Computed values

hydroxyl-covered monoclinic HfO2(001) with a bridging OH density of 7.6 × 10¹⁴ cm⁻², C atom (bonded to H and 2 C; one of 3 alike) of intact adsorbed HfCp(NMe2)3, coverage 0.95 per nm²; PBEsol ΔSCF on r²SCAN+rVV10 geometries (remark: its lab check passed, but had no case like this; partly dissociated, with a bond stretched by over 18%; at best metastable, as a reacted form is lower); C 1s binding energy (referenced to the vacuum level of the adsorbate-free surface, calibrated to one measured line): 288.49 eV
α-cristobalite SiO2(101) surface with 4.9 single silanol groups per nm², C atom (in C2H9N2Si; bonded to 3 H and N; one of 2 alike) of the adsorbed product of the step O-SiH(NMe2)2* + NH3 → O-SiH(NH2)(NMe2)* + HNMe2 (earlier: SiH(NMe2)3 binds at O-H and loses NMe2 as HNMe2), coverage 0.61 per nm²; PBEsol ΔSCF on r²SCAN+rVV10 geometries (remark: its lab check passed, but had no case like this; the product may have lower forms); C 1s binding energy (referenced to the vacuum level of the adsorbate-free surface, calibrated to one measured line): 291.09 eV
hydroxylated α-Al2O3(0001) slab carrying 15.3 bridging OH groups per square nanometer of surface, C atom (in a molecule with no bond to the surface; bonded to 2 H, N and C; one of 4 alike) of intact adsorbed SiH2(NEt2)2, coverage 0.73 per nm²; HSE06 ΔSCF on r²SCAN+rVV10 geometries (remark: its lab check passed, but had no case like this); C 1s binding energy (referenced to the vacuum level of the adsorbate-free surface, calibrated to one measured line): 290.11 eV
GaN(0001) with its top Ga layer fully capped by NH2 and NH3 in a 3:1 ratio, C atom (in C5HF6O2, which has no bond to the surface; bonded to O and 2 C; one of 2 alike) of reacted hexafluoroacetylacetone (enol) (split into C5HF6O2 (with no bond to the surface) and H (on N)), coverage 0.95 per nm²; PBEsol ΔSCF on r²SCAN+rVV10 geometries (remark: its lab check passed, but had no case like this; the slab has an unscreened polarization field; the slab's own field lowers the top's lines by roughly 0.2 eV against the substrate's; other products may be lower); C 1s binding energy (referenced to the vacuum level of the adsorbate-free surface, calibrated to one measured line): 291.03 eV
ZrO2(-111) (monoclinic, clean surface), C atom (bonded to 3 H and In; C-In 2.16 Å) of intact adsorbed InMe3, coverage 0.75 per nm²; r²SCAN ΔSCF on r²SCAN+rVV10 geometries (remark: its lab check passed, but had no case like this); C 1s binding energy (referenced to the vacuum level of the adsorbate-free surface, calibrated to one measured line): 288.33 eV
NH2/H-terminated Si(100)-(2×1) (one of each per dimer, all NH2 on the same side of the dimer row), C atom (bonded to H, O and 2 C) of intact adsorbed AlMe2(OiPr), coverage 0.85 per nm²; PBEsol ΔSCF on r²SCAN+rVV10 geometries (remark: its lab check passed, but had no case like this); C 1s binding energy (referenced to the vacuum level of the adsorbate-free surface, calibrated to one measured line): 290.09 eV
(0001) face of beta-Si3N4 with surface densities of 6.0 nm⁻² F and 6.0 nm⁻² NH, C atom (in C6H18N3Zr; bonded to 3 H and N; one of 6 alike) of reacted Zr(NMe2)4 (split into C6H18FN3Zr (with F from the slab, with no bond to the surface) and C2H6N (on Si)), coverage 0.67 per nm²; HSE06 ΔSCF on r²SCAN+rVV10 geometries (remark: its lab check passed, but had no case like this; other products may be lower); C 1s binding energy (referenced to the vacuum level of the adsorbate-free surface, calibrated to one measured line): 290.99 eV
non-passivated (11-20) surface of 4H-SiC, surface C atom (bonded to 3 Si, and to Si of the adsorbate; level with the adsorbate-free surface's top heavy atom) beside reacted SiH4 (split into SiH3 (on C) and H (on Si)), coverage 0.93 per nm²; PBEsol ΔSCF on r²SCAN+rVV10 geometries (remark: its lab check passed, but had no case like this; other products may be lower); C 1s binding energy (referenced to the vacuum level of the adsorbate-free surface, calibrated to one measured line): 288.90 eV; ΔE_B(C 1s) relative to the substrate line: 0.79 eV